Simulation summary

Sr5Ag6Hg(AsO4)6 (space group P-1, No. 2); r2SCANh; mass density: 5.63 g/cm3
ZrSi7 (space group Cmcm, No. 63); r2SCAN; mass density: 3.07 g/cm3; decomposition energy (negative if stable): 133 meV/atom; atomisation energy per atom: 4.91 eV/atom; N(EF): 0.24 per eV per atom
Li4Ca3Si2N6 (space group C2/m, No. 12); r2SCAN; mass density: 2.86 g/cm3; atomisation energy per atom: 4.53 eV/atom
BaThP2 (space group P6_3/mmc, No. 194); r2SCAN; mass density: 6.00 g/cm3; atomisation energy per atom: 5.28 eV/atom
Zr4Nb4Si8Sb4Se3S (space group P4mm, No. 99); PBEsol; mass density: 6.69 g/cm3; decomposition energy (negative if stable): 15 meV/atom; N(EF): 0.18 per eV per atom
K3PtO4 (space group P2/c); r2SCAN; mass density: 5.05 g/cm3; atomisation energy per atom: 3.61 eV/atom
Y7CdGa16 (space group P6/mmm, No. 191); r2SCAN; mass density: 6.15 g/cm3; decomposition energy (negative if stable): 46 meV/atom; atomisation energy per atom: 3.77 eV/atom; N(EF): 0.30 per eV per atom
ordered Sc0.2Ga0.8N (space group Cmc2_1, No. 36); r2SCAN; mass density: 5.47 g/cm3; decomposition energy (negative if stable): 84 meV/atom; atomisation energy per atom: 4.78 eV/atom
ordered Sr0.5Ca0.5O (space group P4/mmm, No. 123); r2SCAN; mass density: 4.25 g/cm3; decomposition energy (negative if stable): 54 meV/atom; atomisation energy per atom: 5.43 eV/atom
Hf2Te (space group C2/m); r2SCAN+rVV10; mass density: 11.61 g/cm3; decomposition energy (negative if stable): 95 meV/atom; atomisation energy per atom: 5.79 eV/atom; N(EF): 0.46 per eV per atom
GeSi2O6 (space group Pnma); r2SCAN; mass density: 4.91 g/cm3; decomposition energy (negative if stable): 147 meV/atom; atomisation energy per atom: 5.80 eV/atom
MoSi2N4 (space group P6_3/mmc, No. 194); r2SCAN; mass density: 4.73 g/cm3; decomposition energy (negative if stable): -58 meV/atom; atomisation energy per atom: 5.97 eV/atom